When inverse spinel CoFe2O4 (Imma) is calculated with DFT (r2SCAN) (remark: in the model cell's axes, which needn't be the real crystal's), the elastic stiffness constant C11 is 316 GPa, the elastic stiffness constant C12 is 132 GPa, the elastic stiffness constant C13 is 149 GPa, the elastic stiffness constant C33 is 266 GPa, the elastic stiffness constant C44 is 73.0 GPa and the elastic stiffness constant C66 is 55.4 GPa.